| Formula | Space group | Functional | Volume [Å³/atom] |
|---|---|---|---|
| calcium indate | Cmcm | r2SCAN+D3(BJ)-ATM | 12.6 |